Within r2SCAN+rVV10, F_O in PbMnTeO6 [P312] (16.7% F doping) (remark: not the ground state) is found to have a total magnetization of the cell of 4 μ_B and a largest local spin magnetic moment μ_spin of 3.692 μ_B.

Neutral Va_Ti in TiSi4C5 [I-4] (40 atoms per supercell) was studied in GGA-PBEsol, where its total magnetization of the cell equals 2 μ_B and its largest local spin magnetic moment μ_spin equals 0.258 μ_B.

W_Ta in TaK3Se2Po2 [Fmm2] (on 1 of 4 sublattice sites) was studied in r2SCAN+rVV10, where its total magnetization of the cell equals 1 μ_B and its largest local spin magnetic moment μ_spin equals 0.606 μ_B.

Within GGA-PBEsol, neutral Cd_Sn in SnCd2O4 [C2/m] (28 atoms per supercell) (remark: doubtful: the moment doesn't fit the electron count, so bands are partly filled on this k-mesh) is found to have a total magnetization of the cell of 0.994 μ_B and a largest local spin magnetic moment μ_spin of 0.093 μ_B.

Within r²SCAN, Ga substituting for Ge (site 2 of 2) in HfZrGe2O8 [Pm] (1 in 8) (remark: doubtful) is found to have a total magnetization of the cell of 0.369 μ_B and a largest local spin magnetic moment μ_spin of 0.027 μ_B.

Within PBEsol+SOC, a neutral Ge vacancy in alpha-cristobalite GeO2 [P41212] (24-atom cell) is found to have a total magnetization of the cell of 4 μ_B, a largest local spin magnetic moment μ_spin of 0.813 μ_B and a highest atom-resolved orbital moment m_L in absolute value of 0.001 μ_B.

Within GGA-PBEsol, Cr_Te (3-fold site) in rhombohedral As2Te3 (on 1 of 21 sublattice sites) (remark: doubtful: the moment doesn't fit the electron count, so bands are partly filled on this k-mesh) is found to have a total magnetization of the cell of 3.302 μ_B and a largest local spin magnetic moment μ_spin of 3.720 μ_B.

Within r²SCAN, Sb_S in ZnHg2CdS4 [I-42m] (on 1 of 16 sublattice sites) (remark: doubtful) is found to have a total magnetization of the cell of 0.333 μ_B and a largest local spin magnetic moment μ_spin of 0.086 μ_B.

Within GGA-PBEsol, Fe_Mn in MnCaF6 [Fm-3m] (on 1 of 4 sublattice sites) is found to have a total magnetization of the cell of 13 μ_B and a largest local spin magnetic moment μ_spin of 3.287 μ_B.

Within vdW-DF-C09, Cd_In (site 3 of 3) in GaIn3Se4 [P-1] (on 1 of 12 sublattice sites) (remark: doubtful: a missing or small moment may come from starting with too little spin, or none) is found to have a total magnetization of the cell of 0.000 μ_B and a largest local spin magnetic moment μ_spin of 0.000 μ_B.

Within GGA-PBEsol, neutral Va_Ba (12-fold site) in Er2Ba3O5Cl2 [I4/mmm] (24 atoms per supercell) is found to have a total magnetization of the cell of 14 μ_B and a largest local spin magnetic moment μ_spin of 2.997 μ_B.

Bi_Ge (site 1 of 2) in GeS2 [Fdd2] (on 1 of 12 sublattice sites) was studied in WC, where its total magnetization of the cell equals 1 μ_B and its largest local spin magnetic moment μ_spin equals 0.168 μ_B.

Within HSE, Bi_Mo (site 1 of 2) in SnVMo2S8 [P3m1] (on 1 of 6 sublattice sites) (remark: doubtful) is found to have a total magnetization of the cell of 3.619 μ_B.

Cl_Se (site 3 of 7) in Ga8TeSe7 [P1] (on 1 of 14 sublattice sites) was studied in HISS (remark: doubtful), where its total magnetization of the cell equals 0.500 μ_B and its largest local spin magnetic moment μ_spin equals 0.074 μ_B.

Within r²SCAN, Zn substituting for V in InVO4 [Cmcm] (1 in 6) is found to have a total magnetization of the cell of 3 μ_B and a largest local spin magnetic moment μ_spin of 0.888 μ_B.

Within r²SCAN, Pt_Cu in Cu2MgSiS4 [Pmn21] (6.25% Pt doping) is found to have a total magnetization of the cell of 1 μ_B and a largest local spin magnetic moment μ_spin of 0.334 μ_B.

Within BEEF-vdW, neutral Va_Zn (site 4 of 4) in Zn2CdS3 [Cm] (36 atoms per supercell) (remark: doubtful: the moment doesn't fit the electron count, so bands are partly filled on this k-mesh) is found to have a total magnetization of the cell of 0.752 μ_B and a largest local spin magnetic moment μ_spin of 0.109 μ_B.

Within r2SCAN+rVV10, Pb_Ga (next to 1 In and 3 Se) in GaInSe2 [P-6m2] (on 1 of 12 sublattice sites) (remark: doubtful) is found to have a total magnetization of the cell of 0.339 μ_B and a largest local spin magnetic moment μ_spin of 0.039 μ_B.

Within LDA+U, a neutral F interstitial in InCrGaF6 [C2] (27-atom cell) is found to have a total magnetization of the cell of 11 μ_B and a largest local spin magnetic moment μ_spin of 3.767 μ_B.

Within r2SCAN+D3(BJ), neutral Va_Sn in SnZnSc2N4 [Pm] (32 atoms per supercell) (remark: doubtful) is found to have a total magnetization of the cell of 2 μ_B.

Neutral Va_Si (site 2 of 7) in SnGe4Si7 [P3m1] (36 atoms per supercell) was studied in r²SCAN (remark: doubtful: the moment doesn't fit the electron count, so bands are partly filled on this k-mesh), where its total magnetization of the cell equals 1.001 μ_B and its largest local spin magnetic moment μ_spin equals 0.159 μ_B.

Within LDA, Lu_Ag in chalcopyrite InAgS2 (25% Lu doping) (remark: doubtful) is found to have a total magnetization of the cell of 0.000 μ_B.

Te_Ru in FeSi-type RuSi (on 1 of 16 sublattice sites) was studied in AM05 (remark: doubtful), where its total magnetization of the cell equals 0.042 μ_B and its largest local spin magnetic moment μ_spin equals 0.004 μ_B.

Within PBEsol+U, F_O (site 4 of 5) in Mo2ULi2O10 [P-1] (10% F doping) is found to have a total magnetization of the cell of 1 μ_B and a largest local spin magnetic moment μ_spin of 0.707 μ_B.